Computed values

r2SCAN on r2SCAN+rVV10 geometries gives one Ar atom in As₂Se₃ in non-crystalline form (lowest-energy site in one cell, centered 2.85 Å from the nearest atom of the pristine glass, shortest contact Ar–As 3.40 Å) (remark: not checked against measurements; a learned potential made the glass) a solution energy (from the free gas, negative if bound) of 0.17 eV. PBE0-D3(BJ)/SMD//B3LYP-D4 with 12 explicit outer waters gives the reduction [PtCl(OH)₄(H₂O)]⁻ + 2 H⁺ + 2 e⁻ → [PtCl(OH)₂(H₂O)]⁻ + 2 H₂O in aqueous solution (remark: the method's mean absolute error on like measurements is 0.19 V) a standard reduction potential vs SHE of 0.99 V.